Within DFT-PBEsol, a surface step running in the [010] direction on the (100) facet with aluminum termination of nickel monoaluminide (Pm-3m, No. 221) ((301) vicinal model, 8.6 Å terrace width, non-reconstructed one-layer step, energetically preferred edge termination in PBEsol halfway between the chemical potential limits, 8-coordinate Al as its lowest-coordinated atom, aluminum deficiency of 0.5 atoms per edge repeat referenced to crystal and terraces) (remark: the same calculation in r2SCAN+rVV10 missed its lab check; not converged with the slab's thickness or the k-mesh) is found to have an E_step per period (μ halfway between the pure-element limits) of 43 meV, a step formation energy β per unit length (chemical potentials halfway between the elemental limits) of 14.9 meV/Å, a step formation energy per period in the Ni-rich limit (μ_Ni of pure Ni) of -297 meV and a step formation energy per period in the Al-rich limit (μ_Al of pure Al) of 382 meV. Within LDA on rescaled PBEsol geometries, the [-12-10] step (for a miscut toward (0001)) on the (10-11) surface of ruthenium (P63/mmc, No. 194) (one-layer step derived from non-reconstructed vicinal (10-12), 6.0 Å terraces capped by a narrowly spaced plane pair, second most energetically favorable edge termination at the PBEsol level, its lowest-coordination site being Ru with 7 nearest neighbors) (remark: the same calculation in r2SCAN+rVV10 missed its lab check; depends on the convention for the terraces' area, here their perpendicular projection) is found to have a step formation energy E_step per unit cell along the step of 499 meV and a step formation energy β per unit length of 186.4 meV/Å.